First-principles data

formula, symmetry, method, computed band gap [eV]
Li3BiZn2O6, "C2/m, monoclinic", HSE06 hybrid DFT, 3.1